DFT results

compound & symmetry & case & theory & remark & result \\
\hline
CsCl-type LuPd & Pm$\bar{3}$m, No. 221 & - & hybrid DFT (HSE06) & not checked against measurements & ballistic conductance per unit area across the (001) plane 0.798 ×10¹⁵ S/m²; ballistic conductance per unit area across the (110) plane 0.901 ×10¹⁵ S/m²; ballistic conductance per unit area across the (111) plane 0.942 ×10¹⁵ S/m²; direction-averaged specific Sharvin conductance 0.893 ×10¹⁵ S/m² \\
Lu$_5$Si$_3$C & P6$_3$/mcm, No. 193 & r2SCAN structure & DFT (r2SCAN) & - & ballistic conductance per unit area across the (0001) plane 0.407 ×10¹⁵ S/m²; ballistic conductance per unit area across the (10$\bar{1}$0) plane 0.192 ×10¹⁵ S/m²; ballistic conductance per unit area across the (11$\bar{2}$0) plane 0.192 ×10¹⁵ S/m²; ballistic conductance per unit area across the (10$\bar{1}$1) plane 0.341 ×10¹⁵ S/m² \\